Na2HfBr2I4 (C2/m) / r2SCAN / mean electron mass: 1.28 electron masses
MgBi2Te4 (R-3m) / TASK / mean electron mass: 0.21 electron masses